Computed values

ωB97M-V//PBE0-D3(BJ) run on gas-phase reaction Al(N(CH3)2)2Cp → AlH(N(CH3)2)Cp + CH3NCH2 (remark: this method missed its lab check on main-group barriers) finished: single-step activation enthalpy at 298 K = 179.0 kJ mol⁻¹
rev-vdW-DF2 run on the reaction Pt(cod)* → Pt* + cod* on Si-terminated PtSi(011) (axes b < a < c), cod: 1,5-cyclooctadiene (remark: this method missed its lab check; the saddle has no imaginary mode on a rigid slab) finished: activation barrier relative to the adsorbed reactant = 1.73 eV
r2SCAN run on nitrogen substituting for oxygen in amorphous indium gallium zinc oxide (In:Ga:Zn = 1:2:1), at an O site originally bonded to Ga at 1.95 Å, Ga at 1.98 Å, Zn at 2.03 Å, In at 2.16 Å (remark: a learned potential made the glass; not checked against measurements, and a related check on crystals missed; a single hole may be bound too weakly; one site in one model) finished: defect correlation energy U_eff = -0.55 eV
PBEsol + non-self-consistent spin-orbit coupling on rescaled r2SCAN geometries run on tantalum metal (Ta) (space group No. 229), suspended (110)-oriented film, 0.47 nm in thickness,, 2 atomic layers, 300 K, current along [1-1-1] (remark: not checked against measurements) finished: ballistic conductance divided by width (Gb/W) = 10.0 G₀/nm, Sharvin conductance per unit cross section GSh/A = 1.68 ×10¹⁵ S/m², Sharvin conductance per unit area relative to the bulk value = 0.925, conductivity relative to bulk at the same constant relaxation time = 0.778
LAK on r2SCAN geometries run on amorphous In-Ga-Zn oxide (In:Ga:Zn = 3:1:2), O atom (bonded to 1 In, 2 Ga and 1 Zn; 2.94 Å from the defect) at an O vacancy holding one H (charge -1; as H on metal; the missing O was bonded to 2 In, 1 Ga and 1 Zn; nearest metals Ga at 1.9 Å, Zn at 1.9 Å, In at 2.1 Å, In at 2.3 Å and In at 3.7 Å) (remark: such values missed their lab check; a learned potential made the glass; metals trap two of the electrons, and in HSE06 such forms are almost never as stable as charge +1; the sign means little, as η is near 1) finished: ¹⁷O QCC (C_Q) = -2.28 MHz
LAK on r2SCAN geometries run on a-InZnO (In:Zn = 1:3), Zn atom (bonded to 4 O; 2.69 Å from the defect) at an O vacancy holding two H (charge 0; as two H on metals; the missing O was bonded to 1 In and 3 Zn; nearest metals Zn at 1.9 Å, Zn at 2.1 Å, Zn at 2.2 Å, In at 2.3 Å and Zn at 3.0 Å) (remark: such values missed their lab check; a learned potential made the glass) finished: ⁶⁷Zn NMR quadrupolar coupling parameter C_Q = -21.6 MHz
ωB97X-D3(BJ) run on gaseous TiClBr⁻, quartet, anion of: bromochlorotitanium (remark: a ground state's spin is unsure; the ion may have a lower form) finished: harmonic frequency 1 of 4 (lowest to highest) = 22 cm-1, harmonic frequency 2 of 4 (lowest to highest) = 27 cm-1, harmonic frequency 3 of 4 (lowest to highest) = 198 cm-1, harmonic frequency 4 of 4 (lowest to highest) = 351 cm-1
PBEsol on rescaled r2SCAN geometries run on titanium disilicide (TiSi₂) (space group No. 70), suspended (001)-oriented film, 1.07 nm in thickness,, with a the shortest axis and c the longest, 5 atomic layers, with 5.1 H atoms/nm² adsorbed in an ordered layer on the top face, 300 K, current along [100] (remark: not checked against measurements) finished: ballistic-limit G/W (chemical potential shift Δμ = -0.2 eV) = 7.06 G₀/nm, ballistic-limit G/W (chemical potential shift Δμ = -0.1 eV) = 6.64 G₀/nm, ballistic-limit G/W (chemical potential shift Δμ = +0.1 eV) = 5.92 G₀/nm, ballistic-limit G/W (chemical potential shift Δμ = +0.2 eV) = 7.22 G₀/nm